Simulation summary

When Mg2ZrIn5 [I4/mmm] is calculated with r2SCAN, the worst-axis ρ0λ is 13.1 ×10⁻¹⁶ Ω m².
When monoclinic BiAu2Pd6 [C2/m, monoclinic] is calculated with r2SCAN, the worst-axis ρ0λ is 20.6 ×10⁻¹⁶ Ω m².
When Mg7Zn3 [C2/m] is calculated with r2SCAN, the worst-axis ρ0λ is 12.2 ×10⁻¹⁶ Ω m².
When orthorhombic Al3RhZr3 [Cmcm, orthorhombic] is calculated with r2SCAN, the worst-axis ρ0λ is 33.6 ×10⁻¹⁶ Ω m².
We ran r²SCAN+rVV10 on monoclinic Ag5Br4F2 [C2/m, monoclinic] and found that its worst-axis ρ0λ is 169 ×10⁻¹⁶ Ω m².
When hexagonal InHfCu2 [P6_3/mmc, hexagonal] is calculated with r2SCAN, the worst-axis ρ0λ is 22.8 ×10⁻¹⁶ Ω m².
We ran r2SCAN on Ti3MnC2As2 [P3m1] and found that its worst-axis ρ0λ is 18.1 ×10⁻¹⁶ Ω m² and its spin polarization P of the electric current is -5 %.
We ran r2SCAN on Zr3Pd4In2 [P-3m1] and found that its worst-axis ρ0λ is 30.5 ×10⁻¹⁶ Ω m².
When orthorhombic RhSrAs2 [Cmcm, orthorhombic] is calculated with r2SCAN, the worst-axis ρ0λ is 46.4 ×10⁻¹⁶ Ω m².
When orthorhombic HfAs2 [Pnma, orthorhombic] is calculated with r2SCAN, the worst-axis ρ0λ is 174 ×10⁻¹⁶ Ω m².
We ran r²SCAN+rVV10 on monoclinic Sr5C4S [Cm, monoclinic] and found that its worst-axis ρ0λ is 893 ×10⁻¹⁶ Ω m² and its spin polarization P of the electric current is -15 %.
We ran r2SCAN on monoclinic Ga4Ca3Ge6 [C2/m, monoclinic] and found that its worst-axis ρ0λ is 469 ×10⁻¹⁶ Ω m².
When Y3Rh2Pt [P4/mmm] is calculated with r2SCAN, the worst-axis ρ0λ is 15.6 ×10⁻¹⁶ Ω m².
We ran r2SCAN on orthorhombic InMgSr [Pnma, orthorhombic] and found that its worst-axis ρ0λ is 31.2 ×10⁻¹⁶ Ω m².
When tetragonal CuPt4La2Sb3 [P-4m2, tetragonal] is calculated with r2SCAN, the worst-axis ρ0λ is 53.7 ×10⁻¹⁶ Ω m².
When NdFe12B6 [R-3m] is calculated with r2SCAN, the worst-axis ρ0λ is 18.2 ×10⁻¹⁶ Ω m² and the spin polarization P of the electric current is 61 %.
We ran r2SCAN on tetragonal PdMoTi6 [I4/mmm, tetragonal] and found that its worst-axis ρ0λ is 21.4 ×10⁻¹⁶ Ω m².
When rhombohedral GaPd6Ba2Sb [R-3m, rhombohedral] is calculated with r2SCAN, the worst-axis ρ0λ is 195 ×10⁻¹⁶ Ω m².
We ran r2SCAN on orthorhombic FeMn3V4 [Pmmm, orthorhombic] and found that its worst-axis ρ0λ is 12.3 ×10⁻¹⁶ Ω m² and its spin polarization P of the electric current is 71 %.
We ran r2SCAN on MnPd8Al2 [C2/m] and found that its worst-axis ρ0λ is 18.6 ×10⁻¹⁶ Ω m².
When orthorhombic RhY2P [Amm2, orthorhombic] is calculated with r2SCAN, the worst-axis ρ0λ is 273 ×10⁻¹⁶ Ω m².
When tetragonal AgTiZr4 [P4/mmm, tetragonal] is calculated with r2SCAN, the worst-axis ρ0λ is 16.3 ×10⁻¹⁶ Ω m².
When tetragonal GaRu3Mo2 [P4/mmm, tetragonal] is calculated with r2SCAN, the worst-axis ρ0λ is 13.5 ×10⁻¹⁶ Ω m².
When TiPdZn [P-3m1] is calculated with r2SCAN, the worst-axis ρ0λ is 25.8 ×10⁻¹⁶ Ω m².